When a nearest-neighbor C_{Si}–v_{O} pair in α-quartz SiO2 in P3_221 (charge -1, spin 1/2, about C1 symmetry, nucleus: O with 2 Si at 1.60 to 1.62 Å, 2.81 Å from the atom with the most spin) is calculated with HSE06 hybrid DFT, the ¹⁷O principal hyperfine coupling constant (smallest in magnitude) is -7.66 MHz, the oxygen-17 hyperfine interaction tensor eigenvalue with the middle absolute value is -7.84 MHz, the ¹⁷O A-tensor eigenvalue of largest magnitude is -17.1 MHz and the A_iso^core(¹⁷O) is 2.06 MHz.
We ran HSE06 hybrid DFT on a nearest-neighbor Si_{Hf}–v_{O} pair in baddeleyite-type HfO2 (charge -1, spin 1/2, on the O site with 3 Hf at a mean 2.08 Å, about C1 symmetry, nucleus: O with 3 Hf at 2.06 to 2.11 Å, 2.83 Å from the atom with the most spin) and found that its ¹⁷O principal hyperfine coupling constant (smallest in magnitude) is -33.0 MHz, its oxygen-17 hyperfine interaction tensor eigenvalue with the middle absolute value is -33.1 MHz, its ¹⁷O A-tensor eigenvalue of largest magnitude is -44.9 MHz and its A_iso^core(¹⁷O) is 2.52 MHz.